DFT results

crystal	space group	case	method	remark	result	experimental value
perovskite phase of SrHfO<sub>3</sub>	-	(001) film at +2% biaxial strain, space group Pnma	r2SCAN+rVV10	not checked against measurements	total-energy difference (strained minus stress-free cell) 55.6 meV per formula unit; mean biaxial stress (negative if compressive) 6.7 GPa	-
V_O near the SiO<sub>2</sub>/GaN(1-100) interface	-	0.7 Å into the amorphous SiO2 from interface 2, at a site bonded to 1 Ga + 1 Si	TASK	one site in one model; shallow levels aren't counted	energetically favoured charge state with E<sub>F</sub> at the top of the GaN valence band 2 e; stable charge state at the CBM of GaN 0.00 e	-
β-Si3N4(0001) with 6.0 NH2 and 6.0 NH per nm²	-	Si atom (in SiH2; bonded to 2 H, and to 2 N of the surface) of the adsorbed product of the step N-H* + N-SiH3* → (N)2SiH2* + H2 (earlier: SiH3(NiPr2) binds at N-H and loses NiPr2 as HNiPr2), coverage 0.67 per nm²	PBEsol ΔSCF on r2SCAN+rVV10 geometries	its lab check passed, but had no case like this; the product may have lower forms	Si 2p3/2 core-level binding energy (CLBE, from the surface's pre-adsorption vacuum level, aligned to one measured peak) 104.60 eV; E<sub>B</sub>(Si 2p3/2) − E<sub>B</sub>(substrate Si 2p3/2) 0.05 eV	-
In on Sn's site beside a vacancy of S in free-standing monolayer 1T-SnS2	-	-	r2SCAN+rVV10	not checked against measurements	formation energy when neutral (from solid In, α-Sn and α-S) 1.48 eV	-
first transition state in the aqueous cleavage of the Si-O bond of Si(NH2)2(OH)-OSiH3 (a cluster model of silicon oxynitride) by water	-	3 further explicit waters, in pure water, associative path; at this point: Si-O forms and 2 H transfers	ωB97M-V/SMD//B3LYP-D4	-	Si-O WBO (bond to leaving group) 0.68; IAO partial charge of the central Si 1.80 e; IAO partial charge of the leaving oxygen atom -1.02 e; Wiberg bond index of the forming Si–O bond 0.36	-
ligand redistribution VCl<sub>4</sub>(g) + Al(CH<sub>3</sub>)<sub>3</sub>(g) → V(CH<sub>3</sub>)Cl<sub>3</sub>(g) + Al(CH<sub>3</sub>)<sub>2</sub>Cl(g)	-	-	transition-state theory with Eckart tunneling on PW6B95-D3(BJ)//ωB97X-D3(BJ)	not checked against measurements; part of the path wasn't followed, so the barrier may be higher; overstated, as the saddle lies below the reactants	decadic logarithm of the reaction rate constant in cm³ per molecule per second at 100 °C in the high-pressure limit -12.4; decadic logarithm of the reaction rate constant in cm³ per molecule per second at 200 °C in the high-pressure limit -13.0; decadic logarithm of the reaction rate constant in cm³ per molecule per second at 300 °C in the high-pressure limit -13.2; decadic logarithm of the reaction rate constant in cm³ per molecule per second at 400 °C in the high-pressure limit -13.4	-
the reaction 1/2 [RuCl2(CO)3]2(g) + SiH4(g) → Ru(s) + SiCl2(g) + 3 CO(g) + 2 H2(g)	-	-	ωB97M(2) with measured sublimation enthalpies	the same calculation in ωB97M-V missed its lab check	heat of reaction at 298 K (ΔH) 2.48 eV	-
clean bixbyite In<sub>2</sub>O<sub>3</sub>(111)	-	ligand transfer O* + NbCl5 → O-NbCl4* + Cl*, which hands Cl to a top In atom (originally bonded to 5 O), 1.78 nm² cell	r2SCAN+rVV10	other bonds change too	ΔZPE of reaction (separated reactants → product) 0.04 eV	-
wurtzite AlN	P63mc	interstitial N, charge -2, spin 1/2, about Cs symmetry, nucleus: Al with 5 N at 1.92 to 2.06 Å, 1.97 Å from the atom with the most spin	r2SCAN on HSE06 geometries	this charge is never the stable one; the isotropic part lacks core polarization	²⁷Al isotropic hyperfine coupling constant 9.06 MHz; ²⁷Al anisotropic hyperfine constant b (A∥ = a + 2b) 4.81 MHz	-
model 2 of an O vacancy with added 2 H near the a-SiO<sub>2</sub>/a-InGaZnO<sub>4</sub> interface	-	1.8 Å into the amorphous SiO2 from interface 2	DFT-HSE06	one site in one model; the passivant doesn't stay bonded at the defect; its depth differs with its charge; this method missed its lab check	Fermi level above the amorphous InGaZnO<sub>4</sub> VBM at which charge states +4 and +2 have equal formation energy 2.34 eV	-
isolated neutral S–As atom pair	-	lowest electronic state found, spin-unrestricted	scalar-relativistic r2SCAN	-	spin-squared expectation value ⟨S²⟩ at 0.2 Å 0.75; spin-squared expectation value ⟨S²⟩ at 0.25 Å 0.75; spin-squared expectation value ⟨S²⟩ at 0.3 Å 0.75; spin-squared expectation value ⟨S²⟩ at 0.35 Å 0.87; spin-squared expectation value ⟨S²⟩ at 0.4 Å 3.76; spin-squared expectation value ⟨S²⟩ at 0.45 Å 3.76	-
amorphous indium-zinc oxide (2:1 In:Zn)	-	Zn atom (bonded to 4 O at 1.88 to 2.03 Å), defect-free, quenched sample 1	LAK on r2SCAN geometries	such values missed their lab check; a learned potential made the glass	⁶⁷Zn quadrupolar coupling constant C_Q 31.0 MHz	-
nickel monosilicide (NiSi)	Pnma, #62	interstitial molybdenum (Mo<sub>i</sub>) diffusion, axes b < a < c	RPBE on r2SCAN geometries	not checked against measurements	E<sub>m</sub> along [010] 2.90 eV; in-plane migration barrier, (001) plane 2.94 eV; upper bound on the barrier to 3D long-range migration, E<sub>m</sub> 3.15 eV; E<sub>sol</sub> of Mo at the highest saddle point (μ_Mo = E<sub>bulk</sub>) 4.73 eV; true interstitial energy above the ground-state configuration on a host lattice site 2.24 eV; migration barrier for purely interstitial diffusion, without occupying a host lattice site 0.83 eV	-
AlN(0001)-(2×2):H with N adatoms	-	neutral Sc atom on Al's site, 1.00 nm² cell	r2SCAN+rVV10	-	Bader charge of the Sc atom (in the top atomic layer (a covered site)) 1.87 e; Bader charge of the Sc atom (in the top atomic layer (a site that bears an adatom)) 1.94 e; Bader charge of the Sc atom (in the third atomic layer) 1.91 e; Bader charge of the Sc atom (in the fifth atomic layer) 1.88 e	-
reaction Ti(N(CH3)2)(Cp)* → Ti(N(CH3)2)* + (Cp)* on Si/Ti-terminated C54-TiSi2(131) (axes a < b < c)	-	-	optB88-vdW//rev-vdW-DF2	this method puts whole depositions too far uphill	reaction energy relative to isolated adsorbed species, without coadsorbate interactions 0.93 eV	-
(111) face of bare silver	-	ordered monolayer of the thiol C8H18S (R-SH → RS* + ½ H2, R = octyl), 5.56 molecules per nm², 2 per cell	rev-vdW-DF2	this kind of calculation missed its lab check; without the metal adatoms that real thiolates bind; such changes were mostly too negative	ΔWF upon coating -0.95 eV	-
amorphous Si<sub>2</sub>N<sub>2</sub>O (1.7 NH<sub>2</sub>/nm², 3.4 OH/nm², 3.4 NH/nm²)	-	RuO4 adsorbed, 1.18 nm² cell	r2SCAN+rVV10	an electron probably moves on adsorption; one patch of a glass that a learned potential made; the slab has a lower form	change in surface dipole moment per simulation cell upon adsorption (positive when its positive end faces outward) -0.13 e Å; shift in the adsorption energy due to zero-point vibrations 0.01 eV; ΔS<sub>ads</sub> (harmonic, 250 °C, 1 bar) -139 J/(mol K)	-
amorphous InGaZnO<sub>4</sub> with a low mass density of 5.53 g cm⁻³	-	Ga atom (bonded to 4 O; 3.05 Å from the defect) at an O vacancy holding one H (charge -1; as H on metal; the missing O was bonded to 1 Ga and 2 Zn; nearest metals Ga at 1.8 Å, Zn at 2.1 Å, Zn at 2.6 Å, In at 2.9 Å and Ga at 3.1 Å)	DFT-r2SCAN	such values missed their lab check; a learned potential made the glass; the structure isn't a minimum in HSE06; it may ionize in a larger cell; metals trap two of the electrons, and in HSE06 such forms are almost never as stable as charge +1; includes a lasting rearrangement of the glass	⁷¹Ga quadrupole coupling constant (C_Q) -12.6 MHz; electric field gradient asymmetry parameter 0.60	-
arsenopyrite-type RhP2	P21/c	-	r2SCAN+rVV10//rev-vdW-DF2	on a k-mesh that can miss the band edges	calculated band gap 0.5 eV	optical gap = 1.0 eV (300 K, direct, approximate)
isolated neutral Ni–Pt atom pair	-	lowest electronic state found, relative to the separate atoms	scalar-relativistic ωB97M-V	not checked against measurements; lacks spin-orbit coupling, which matters here	interaction energy ΔE<sub>int</sub> at 1.6 Å 6.562 eV; interaction energy ΔE<sub>int</sub> at 1.8 Å 0.415 eV; interaction energy ΔE<sub>int</sub> at 2 Å -1.694 eV	-
dissociation of adsorbed CH<sub>2</sub>OH into adsorbed CH<sub>2</sub> and OH on the Si-terminated NiSi<sub>2</sub>(111) surface	-	-	r2SCAN+rVV10//rev-vdW-DF2	the same calculation in rev-vdW-DF2 missed its lab check	activation energy (E<sub>a</sub>) relative to the adsorbed reactant state 0.90 eV	-
Y-Nb co-doped m-ZrO<sub>2</sub> (P21/c), 12.5 cat% Y and 12.5 cat% Nb	-	stress-free, one quasi-random Zr24Y4Nb4O64 cell	r2SCAN+rVV10	-	monoclinic angle 98.9 degrees; V/N<sub>cation</sub> 35.19 Å³	-
clean strained Ge(001)-(2×1), ε<sub>∥</sub> = −3.0%	-	neutral C atom on Ge's site, 1.20 nm² cell	HSE06-D3(BJ)//r2SCAN+rVV10	r2SCAN+rVV10 missed its lab check	E<sub>seg</sub>(9→1), top layer, negative = favourable -0.17 eV; layer-9-to-layer-3 segregation energy, inter-row position, negative values favour segregation 0.24 eV; segregation energy to the 3rd atomic layer from the 9th, under a dimer row (negative = energetically favored) -0.58 eV; segregation energy from layer 9 to layer 4 (between dimer rows), negative if favorable 0.29 eV; energy change on moving the atom from the ninth to the fourth layer, beneath a dimer row -0.52 eV; sixth-layer segregation energy, referenced to the ninth layer, negative if favourable -0.06 eV	-
theta-Al2O3	C2/m	vacancy of Al, charge +1, spin 1, on the Al site with 4 O at a mean 1.77 Å, about C1 symmetry, nucleus: O with 1 O at 1.32 Å and 1 Al at 1.90 Å, 5.46 Å from the atom with the most spin	PBEsol on HSE06 geometries	the state is in doubt	¹⁷O isotropic hyperfine coupling constant -8.84 MHz; anisotropic part b of the ¹⁷O hyperfine interaction (A∥ = a<sub>iso</sub> + 2b) -29.3 MHz; oxygen-17 quadrupole coupling constant (QCC) -13.7 MHz; Voronoi atomic spin population ρ 0.339 electrons	-